Computed values

PBE run on NiCo4Fe3 (Amm2) (remark: doubtful: it includes the strain energy of another functional's geometry) finished: excess enthalpy over a mechanical mixture of Amm2 Fe3Co5 and Amm2 Fe3Ni5 = -4.955 meV/atom